| Compound | Case | Functional | Remark | Result |
|---|---|---|---|---|
| distorted cubic TaN(100), bare | reaction C2H3O2* → CH3* + CO2 at a full inhibitor layer of acetic acid (bound by AcOH → C2H3O2* + ½ H2; 5.2 per nm²), surface cell area 1.54 nm² | rev-vdW-DF2//r2SCAN+rVV10 | r2SCAN+rVV10 missed its lab check on layers' densities and losses; a structure isn't fully relaxed; the ideal slab's distortion is peculiar to this cell | reaction energy (to the separated products) 2.62 eV; desorption energy of the gaseous product 0.54 eV |
| bare ruthenium(0001) | HfCl4 adsorbed on a full inhibitor layer of 1,2-ethanedithiol (bound by ethanedithiol → C2H5S2* + ½ H2; 3.2 per nm²), less one molecule per cell,, surface cell area 1.57 nm² | r2SCAN+rVV10 | not checked against measurements | molecular adsorption energy (negative if bound) -2.90 eV |
| β-Si3N4(0001) with 6.0 × 10¹⁴ cm⁻² OH and 6.0 × 10¹⁴ cm⁻² NH | reaction O-H* + Si(nPr)(OMe)3 → O-Si(nPr)(OMe)2* + MeOH (Si(nPr)(OMe)3 = trimethoxy(propyl)silane), 10 Pa gas pressure, 1.50 nm² cell | transition-state theory on HSE06-D3(BJ)//r2SCAN+rVV10 | r2SCAN+rVV10 missed its lab check on sticking probabilities; a lower path may exist; the slab has a lower form | log10 of the net rate per site in s⁻¹, ignoring competing reactions (150 °C) -6.1; log10 of the net rate per site in s⁻¹, ignoring competing reactions (250 °C) -5.7; log10 of the net rate per site in s⁻¹, ignoring competing reactions (350 °C) -5.3; log10 of the net rate per site in s⁻¹, ignoring competing reactions (450 °C) -5.1 |
| a-HfO2 with a surface OH coverage of 6.7 per nm² | reaction Hf(NMe2)4 → HfC8H24N4(H)* (in which the surface's O-H bond parts, with what it took from the surface in brackets; Hf(NMe2)4 = tetrakis(dimethylamido)hafnium) at a full inhibitor layer of phenylphosphonic acid (bound by PhPO3H2 + OH* → PC6H5O3* + H* + H2O; 3.3 per nm²), less one molecule per cell,, surface cell area 1.19 nm² | optB88-vdW//r2SCAN+rVV10 | not checked against measurements; one patch of a glass that a learned potential made | reaction energy (from the separated reactants to the adsorbed products) -1.46 eV |
| amorphous SiO2 with a methylated surface, used as a model of SiOCH, having 2.8 Si-CH3 and 1.4 OH per square nanometer | reaction O-H* + Si(nBu)(OH)3 → O-Si(nBu)(OH)2* + H2O (Si(nBu)(OH)3 = butyltrihydroxysilane), 10 Pa gas pressure, 1.45 nm² cell | transition-state theory on optB88-vdW//r2SCAN+rVV10 | r2SCAN+rVV10 missed its lab check on sticking probabilities; one patch of a glass that a learned potential made; the slab may have a lower form | log10 of the net rate per site in s⁻¹, ignoring competing reactions (150 °C) -5.9; log10 of the net rate per site in s⁻¹, ignoring competing reactions (250 °C) -5.5; log10 of the net rate per site in s⁻¹, ignoring competing reactions (350 °C) -5.2; log10 of the net rate per site in s⁻¹, ignoring competing reactions (450 °C) -5.0 |
| a-MoO3 with 4.1 OH/nm² (Mo native oxide model) | H2 adsorbed on a full inhibitor layer of ethanol (bound by EtOH + OH* → C2H5O* + H2O; 3.4 per nm²), surface cell area 1.46 nm² | rev-vdW-DF2//r2SCAN+rVV10 | r2SCAN+rVV10 missed its lab check on layers' densities and losses; one patch of a glass that a learned potential made | molecular adsorption energy (negative if bound) -0.11 eV |
| Cu2O(100) with 5.6 bridging OH per nm² (a model of copper's native oxide) | reaction O-H* + MoO2(acac)2 → O-MoO2(acac)* + Hacac (MoO2(acac)2 = bis(acetylacetonato)dioxomolybdenum), 1.43 nm² cell | rev-vdW-DF2//r2SCAN+rVV10 | not checked against measurements | reaction energy (from the separated reactants to the separated products) -0.61 eV |
| bare C54-TiSi2(001) | MoO2Cl2 adsorbed on a full inhibitor layer of butylphosphonic acid (bound by BuPO3H2 → PC4H10O3* + H*; 3.8 per nm²), less one molecule per cell,, 1.57 nm² cell | optB88-vdW//r2SCAN+rVV10 | not checked against measurements; includes a rearrangement of the surface; the slab has a lower form | molecular adsorption energy (negative if bound) -1.57 eV |